Simulation summary

1. interface between largely disordered Rh3Y and amorphous ZrO2, with 7 O/nm² at the interface: r²SCAN with HSE06 band edges (remark: a learned potential made the glass; doubtful) hole barrier 3.072 eV
2. interface between crystalline AlNb and amorphous HfO2: r²SCAN with HSE06 band edges (remark: a learned potential made the glass; doubtful) hole barrier 4.058 eV
3. interface between crystalline AlMo and amorphous HfSiO4, with 7 O/nm² at the interface: r²SCAN with HSE06 band edges (remark: a learned potential made the glass; doubtful) hole barrier 4.436 eV
4. interface between crystalline Pd3Mo and amorphous Al2O3, with 7 O/nm² at the interface: r²SCAN with HSE06 band edges (remark: a learned potential made the glass; doubtful) hole barrier 2.776 eV
5. crystalline Ru3Be on amorphous HfSiO4: r²SCAN with HSE06 band edges (remark: a learned potential made the glass; doubtful) hole barrier 3.897 eV
6. interface between crystalline TaWC2 and amorphous HfO2, with 4.5 O/nm² at the interface: r²SCAN with HSE06 band edges (remark: a learned potential made the glass; doubtful) hole barrier 3.775 eV
7. crystalline Pd on amorphous Al2O3 with 4.5 O/nm² between them: r²SCAN with HSE06 band edges (remark: a learned potential made the glass; doubtful) hole barrier 2.465 eV
8. interface between Nb3Mg and amorphous SiO2: r²SCAN with HSE06 band edges (remark: a learned potential made the glass; doubtful) hole barrier 5.906 eV